monoclinic ordered Sc2Se2.5S0.5 (C2/m)
functional: r²SCAN
incompressibility: 51 GPa

KAlTe2 (Fdd2)
functional: HSE
calculated band gap: 3.04 eV

trigonal LaTiSbO6 (P312)
functional: HSE
calculated band gap: 4.69 eV

trigonal K7Sc15S18 (P-3)
functional: r²SCAN+rVV10
remark: the magnetic order is undecided
max. atomic moment: 0.03 Bohr magnetons
Js: 0.00 T
absolute DOS spin polarization at EF: 1 %